DFT results

DFT (r2SCAN) predicts that chalcopyrite zinc tin diphosphide has a density of 4.52 g/cm³, an energy above competing phases of -26 meV/atom and a cohesive energy of 3.15 eV/atom. Measurements on it find a density of 4.52 g/cm³ (chalcopyrite, 298 K, X-ray).

DFT (r2SCAN) gives Ga₂Ge₂S₅ (space group Pna2₁) a density of 3.59 g/cm³, an energy above competing phases of 23 meV/atom and a cohesive energy of 3.70 eV/atom.

r²SCAN+rVV10 predicts that AlO(OH) (space group R3m) has a computed band gap of 6.7 eV.

r²SCAN+U gives Bi₂O₅ (space group C2/c) (treated as non-magnetic) an energy of formation of -0.8 eV/atom.

DFT (r2SCAN) gives Pt₂ThO₆ (space group P-31m) an energy of formation of -1.8 eV/atom.

DFT (r2SCAN) gives LaCo3Ga4 (space group P4/mmm) a shear modulus of 39 GPa and a Young's modulus of 103 GPa.

DFT-PBEsol gives Ac₃MgIr (space group Cmcm) a volume of 36 Å³/atom.

DFT (r2SCAN) predicts that Rb₂Pd₃Se₄ (space group Fmmm) has a bulk modulus of 22 GPa.